Al8C3Si2Ge in Cm was studied in PBEsol (remark: doubtful: it includes the strain energy of another functional's geometry), where its energy of mixing from Al8C3Si3 and Al8C3Ge3 in the Cm structure equals -4.141 meV/atom.